DFT results

Interstitial Co in zinc-blende GaAs [F-43m] was studied in r2SCAN meta-GGA, where its shortest Co–Ga bond length, q = +1 equals 2.52 Å.